Within r2SCAN+rVV10, amorphous Hf0.59Al0.41OxNy (N/(N+O) = 0.42) (remark: a learned potential made the glass) is found to have a mean Born charge of Al of 2.84 e, a mean Born charge of Hf of 4.67 e, a mean Born charge of N of -2.94 e and a mean Born charge of O of -2.43 e.
amorphous Ge49Se51 was studied in r2SCAN with HSE06's shift (remark: a learned potential made the glass), where its index of refraction at 1550 nm equals 3.474.
Within DFT (r2SCAN), amorphous Ga0.73Si0.27O1.635 (remark: a learned potential made the glass) is found to have a low-frequency dielectric constant of 8.608.
amorphous In0.72Ga0.18Zn0.1O1.45 was studied in r2SCAN+rVV10 (remark: a learned potential made the glass), where its electronic dielectric constant equals 4.36 and its ε_s equals 15.2.